PBEsol+DMFT gives NiAl4 (I4/m, #87) (biaxial ε_∥ = -2.4%, (001) plane) a largest long-lived d-shell local moment in the paramagnetic state of 0.049 μ_B, a maximum short-time (τ = 0) d-shell moment of 0.986 μ_B and a quasiparticle mass renormalization of 1.092.
PBEsol+DMFT gives Co4Al3Si (P4/mmm, #123) (external pressure of 10 GPa) a largest long-lived d-shell local moment in the paramagnetic state of 0.226 μ_B, a maximum short-time (τ = 0) d-shell moment of 1.308 μ_B and a quasiparticle mass renormalization of 1.447.
PBEsol+DMFT gives ScNi4Zn (F-43m) (-0.75% biaxial strain in the (001) plane) a largest long-lived d-shell local moment in the paramagnetic state of 0.098 μ_B, a maximum short-time (τ = 0) d-shell moment of 0.991 μ_B and a quasiparticle mass renormalization of 1.494.
PBEsol+DMFT predicts that Ru4FeGa5 (P4/mmm, #123) has a largest long-lived d-shell local moment in the paramagnetic state of 1.698 μ_B, a maximum short-time (τ = 0) d-shell moment of 2.247 μ_B and a quasiparticle mass renormalization of 2.266.
PBEsol+DMFT gives Au7Mn2 (P-31m, #162) (remark: not the ground state) a largest long-lived d-shell local moment in the paramagnetic state of 3.926 μ_B and a maximum short-time (τ = 0) d-shell moment of 4.003 μ_B.
PBEsol+DMFT predicts that Nb2Ir2GaBi (I-42d, #122) has a largest long-lived d-shell local moment in the paramagnetic state of 0.045 μ_B and a maximum short-time (τ = 0) d-shell moment of 1.699 μ_B.
PBEsol+DMFT predicts that VWS2Se2 (P-3m1) has a largest long-lived d-shell local moment in the paramagnetic state of 0.529 μ_B, a maximum short-time (τ = 0) d-shell moment of 1.845 μ_B and a quasiparticle mass renormalization of 1.520.
PBEsol+DMFT gives TaNiCo2 (P4/mmm, #123) a largest long-lived d-shell local moment in the paramagnetic state of 0.246 μ_B, a maximum short-time (τ = 0) d-shell moment of 1.425 μ_B and a quasiparticle mass renormalization of 1.516.
PBEsol+DMFT gives Mg2Ni3Si (R-3m) (-3% uniaxial strain along [0001]) a largest long-lived d-shell local moment in the paramagnetic state of 0.036 μ_B, a maximum short-time (τ = 0) d-shell moment of 0.918 μ_B and a quasiparticle mass renormalization of 1.198.
PBEsol+DMFT gives FeCo4Pt (P6/mmm, #191) (+1.5% [0001]/[11-20] shear strain) a largest long-lived d-shell local moment in the paramagnetic state of 2.384 μ_B and a maximum short-time (τ = 0) d-shell moment of 2.687 μ_B.
PBEsol+DMFT predicts that CrPt4 (I4/m, #87) (remark: not the ground state) has a largest long-lived d-shell local moment in the paramagnetic state of 2.672 μ_B and a maximum short-time (τ = 0) d-shell moment of 3.188 μ_B.
PBEsol+DMFT predicts that CoSn (P21/c, #14) has a largest long-lived d-shell local moment in the paramagnetic state of 0.131 μ_B, a maximum short-time (τ = 0) d-shell moment of 1.359 μ_B and a quasiparticle mass renormalization of 1.443.
PBEsol+DMFT gives TlInCuCl2Br2 (Cmmm, #65) a largest long-lived d-shell local moment in the paramagnetic state of 0.004 μ_B, a maximum short-time (τ = 0) d-shell moment of 0.161 μ_B and a quasiparticle mass renormalization of 1.000.
PBEsol+DMFT predicts that HfTiAu2 (C2/m, #12) (+1.2% uniaxial deformation along [100]) has a largest long-lived d-shell local moment in the paramagnetic state of 0.912 μ_B, a maximum short-time (τ = 0) d-shell moment of 1.825 μ_B and a quasiparticle mass renormalization of 1.805.
PBEsol+DMFT gives FePt2Pd (Pmmm) (on the lattice of FePt2Ni) a largest long-lived d-shell local moment in the paramagnetic state of 2.446 μ_B and a maximum short-time (τ = 0) d-shell moment of 2.728 μ_B.
PBEsol+DMFT predicts that TiPt5P (P4/mmm, #123) has a largest long-lived d-shell local moment in the paramagnetic state of 0.219 μ_B, a maximum short-time (τ = 0) d-shell moment of 1.562 μ_B and a quasiparticle mass renormalization of 1.115.
PBEsol+DMFT predicts that Fe5B2Pb (I4/mcm, #140) has a largest long-lived d-shell local moment in the paramagnetic state of 1.183 μ_B, a maximum short-time (τ = 0) d-shell moment of 2.031 μ_B and a quasiparticle mass renormalization of 3.070.
PBEsol+DMFT gives VCu2Ge (I4/mmm, #139) a largest long-lived d-shell local moment in the paramagnetic state of 1.077 μ_B, a maximum short-time (τ = 0) d-shell moment of 2.184 μ_B and a quasiparticle mass renormalization of 1.917.
PBEsol+DMFT gives Ta3Mn8Zn (P3m1, #156) a largest long-lived d-shell local moment in the paramagnetic state of 0.696 μ_B, a maximum short-time (τ = 0) d-shell moment of 2.102 μ_B and a quasiparticle mass renormalization of 1.506.
PBEsol+DMFT gives Co7Cu (Fm-3m, #225) a largest long-lived d-shell local moment in the paramagnetic state of 0.901 μ_B, a maximum short-time (τ = 0) d-shell moment of 1.641 μ_B and a quasiparticle mass renormalization of 2.609.
PBEsol+DMFT predicts that corundum-type V2O3 (R-3c, #167) has a largest long-lived d-shell local moment in the paramagnetic state of 1.623 μ_B, a maximum short-time (τ = 0) d-shell moment of 2.060 μ_B and a quasiparticle mass renormalization of 4.879.
PBEsol+DMFT gives Mn2B (I4/mcm, #140) a largest long-lived d-shell local moment in the paramagnetic state of 0.360 μ_B, a maximum short-time (τ = 0) d-shell moment of 1.979 μ_B and a quasiparticle mass renormalization of 1.471.
PBEsol+DMFT gives LiRuO3 (R-3c, #167) a largest long-lived d-shell local moment in the paramagnetic state of 0.787 μ_B, a maximum short-time (τ = 0) d-shell moment of 1.847 μ_B and a quasiparticle mass renormalization of 1.789.
PBEsol+DMFT gives Ru3Ge (Pm-3m, #221) a largest long-lived d-shell local moment in the paramagnetic state of 0.359 μ_B, a maximum short-time (τ = 0) d-shell moment of 1.596 μ_B and a quasiparticle mass renormalization of 1.402.